formula	case	theory	remark	result
pristine AlN (10-10) facet	surface Al atom (bonded to 3 N, and to C of the adsorbate; 0.1 Å above the adsorbate-free surface's top heavy atom) beside reacted AlEt3 (split into C4H10Al (on Al and N) and C2H5 (on Al)), adsorption density 1.08 nm⁻²	HSE06 ΔSCF on r2SCAN+rVV10 geometries	its lab check passed, but had no case like this; its calibration, in a metal, may not carry over; other products may be lower	core-level Al 2p3/2 binding energy (from the vacuum level of the adsorbate-free surface, calibrated to one measured line) 77.39 eV
vacant oxygen site near the boundary between the Al2O3 overlayer and indium-terminated InP(001)	0.1 Å into the amorphous Al2O3 from interface 1, the upper cation-terminated (001) face of InP against Al2O3, at a site bonded to 1 Al + 2 In	HSE06	one site in one model; a metastable level; includes a wider rearrangement of the stack; not converged with the cell's size; this method missed its lab check; includes rebonding	vertical level above valence band of InP (charge +1 to 0) 1.17 eV; relaxation energy after the vertical transition (charge +1 to 0) 0.96 eV; mass-weighted displacement ΔQ between the charge states (+1/0) 11.5 amu^½ Å
oxygen vacancy in 5:1:6 amorphous In-Ga-Zn oxide (In:Ga:Zn cation ratio)	model 2 (162 atoms/cell)	DD-PBE0 + transition-state theory with r2SCAN prefactors	a learned potential made the glass; not checked against measurements; corrected for the glass's own relaxation	log10 of the defect's diffusivity in cm²/s (at 200 °C, Fermi level at the conduction band minimum, with trapping at charge 0) -16.1; log10 of the defect's diffusivity in cm²/s (at 300 °C, Fermi level at the conduction band minimum, with trapping at charge 0) -13.3
polar orthorhombic (Pca21) HfO2 with Si on 6.25% of the cation sites and Ti on 6.25% of the cation sites	stress-free, one quasi-random Hf28Si2Ti2O64 cell, uniform polarization reversal through the tetragonal structure	LDA	the same calculation in r2SCAN+rVV10 missed its lab check; the polar phase is strongly distorted; the tetragonal structure is distorted; real films switch at far lower fields	intrinsic coercive field from the path's steepest slope (forward) 11.5 MV/cm; intrinsic coercive field from the path's steepest slope (backward) 12.4 MV/cm
amorphous In-Ga-Zn oxide (In:Ga:Zn = 5:1:3)	O atom (bonded to 2 In and 1 Zn at 1.96 to 2.14 Å), defect-free, quenched sample 6	r2SCAN with semicore states	such values missed their lab check; a learned potential made the glass	quadrupole coupling C_Q of ¹⁷O 4.01 MHz
a free-standing (100) film of 2 cation layers cut from α-PbO2-type (Pbcn) GeO2	indexed on a 4.3 × 5.3 × 4.8 Å cell, bare	r2SCAN on r2SCAN+rVV10 geometries	not checked against measurements; the film left that phase as it relaxed, and what it became depends on the search	excess energy per surface area (mean of both faces, relative to the crystal) 1.614 J/m²; energy relative to the bulk rutile (P42/mnm) phase 1388.3 meV per cation; magnitude of the difference between its faces' vacuum levels 0.00 eV
NH2O⁻-mediated Si–N bond breaking in the Si(NHSiH3)3-NH2 cluster model of silicon nitride in water	3 extra explicit H2O, [etchant] = 1 M, associative pathway	ωB97M-V/C-PCM//B3LYP-D4	this method missed its lab check	Gibbs energy of the first transition state relative to the separated reactants (Si-O forms and H transfer, 25 °C) 61.8 kJ/mol; Gibbs energy of the first intermediate relative to the separated reactants (adduct, 25 °C) 25.9 kJ/mol; Gibbs energy of the second transition state relative to the separated reactants (H transfer, 25 °C) 42.8 kJ/mol; Gibbs energy of the second intermediate relative to the separated reactants (adduct, 25 °C) 6.6 kJ/mol
4H-silicon carbide	substitutional nitrogen on the carbon site neighboring substitutional oxygen on the carbon site, hh configuration (hexagonal C site + hexagonal C site), total magnetic moment 1 μB for q = +2 and 0 μB for q = +1, metastable configuration for q = +1	HISS	the pair isn't bound at some charges; such barriers missed their lab check, and real ones can be far lower	classical capture barrier from the configuration-coordinate curves (hole capture at charge +1) 0.18 eV; Marcus capture barrier (hole capture at charge +1) 0.41 eV